[MACE-MPA-0 (machine-learned potential)] LiNbO3-type lithium tantalate, neutral O vacancy defect, 40-atom cell, from the pure elements: E_form = 6.3 eV